{"formula": "NaCa2TcH6", "sg": "Fm-3m", "xc": "r²SCAN", "energy above the convex hull [meV/atom]": 0.0, "E_coh [eV per atom]": 3.08, "theoretical density [g/cm3]": 3.20}
{"formula": "BaNi2SbAs", "sg": "P4/nmm", "xc": "r²SCAN", "DOS at the Fermi level (SOC included) [per eV per atom]": 0.67}
{"formula": "Pb2Pu2O7", "sg": "Cm", "xc": "r²SCAN+U", "Pu–O nearest-neighbor distance [angstrom]": 2.08, "Pb–O nearest-neighbor distance [angstrom]": 2.24}
{"formula": "Hf5NbN6", "sg": "C2/m", "xc": "r²SCAN", "mean Bader basin volume V_Bader of Hf [Å³]": 10.8, "mean Bader basin volume V_Bader of Nb [Å³]": 13.2, "mean Bader basin volume V_Bader of N [Å³]": 11.8}
{"formula": "LiTlPtO4", "sg": "Imma", "xc": "r²SCAN", "DOS effective mass m_d* of the conduction band [m_0]": 0.62, "N_C (300 K) [per cm³]": 1.2e+19, "CB1–CB2 separation [eV]": 0.87, "m_h* [m_0]": 1.6, "m_dh* [m_0]": 1.8, "effective density of states in the valence band at 300 K [per cm³]": 6.1e+19}
{"formula": "FeNi6Zn5", "sg": "Cmmm", "xc": "r²SCAN", "3d-projected electron count per Fe site in the occupied bands": 6.6, "iron 3d band centre (filled states only, Fermi level at zero) [eV]": -3.56, "3d-projected electron count per Ni site in the occupied bands": 9.0, "nickel 3d band centre (filled states only, Fermi level at zero) [eV]": -1.90, "3d-projected electron count per Zn site in the occupied bands": 10, "zinc 3d band centre (filled states only, Fermi level at zero) [eV]": -7.46}
{"formula": "Li2RhCl6", "sg": "P2_1/c", "xc": "r²SCAN shifted to the HSE06 gap", "calculated E_onset − E_g [eV]": 0.00, "direct absorption edge (α = 10 μm⁻¹) [eV]": 1.62, "absorption coefficient at 589 nm from direct transitions [per μm]": 11, "theoretical maximum power conversion efficiency of a 0.5 μm thick solar cell from direct absorption [%]": 32.0}
{"formula": "CaWB4", "sg": "P6/mmm", "xc": "r²SCAN", "average net Bader charge per Ca atom [e]": 1.18, "average net Bader charge per W atom [e]": 1.25, "average net Bader charge per B atom [e]": -0.61}
{"formula": "Cu2Co3Mn3O16", "sg": "Cm", "xc": "HSE", "largest sphere-integrated Mn moment magnitude [Bohr magnetons]": 2.62, "largest sphere-integrated Co moment magnitude [Bohr magnetons]": 0.97, "largest sphere-integrated O moment magnitude [Bohr magnetons]": 0.53}
{"formula": "Fe2InCl8", "sg": "Cm", "xc": "r²SCAN+U+rVV10", "effective density of states in the valence band at 300 K [per cm³]": 5e+20, "splitting between the top valence band and the next same-spin band [eV]": 0.86, "absolute energy difference between the majority- and minority-spin VBMs [eV]": 0.56}
{"formula": "AlSnSe", "sg": "R-3m", "xc": "r²SCAN+rVV10", "reflectance at 450 nm [%]": 31, "reflectance at 550 nm [%]": 29, "reflectance at 633 nm [%]": 28, "reflectance at 650 nm [%]": 27}
{"formula": "KZnInP2", "sg": "C2/m", "xc": "HSE", "calculated smallest valence-to-conduction band separation at the same k-point [eV]": 1.65, "calculated band gap with SOC [eV]": 1.63}